| crystal | case | theory | remark | shortest bond length between an O atom of the adsorbate and an Rh atom of the surface [Å] | largest change in C-O bond length on adsorption [Å] | largest change in O-H bond length on adsorption [Å] | largest change in C-H bond length on adsorption [Å] |
|---|---|---|---|---|---|---|---|
| HCOOH on clean Rh(111) | coverage 1.01 per nm², intact | r2SCAN+rVV10 | at best metastable, as a reacted form is lower in r2SCAN+rVV10 | 2.13 | -0.044 | 0.041 | -0.005 |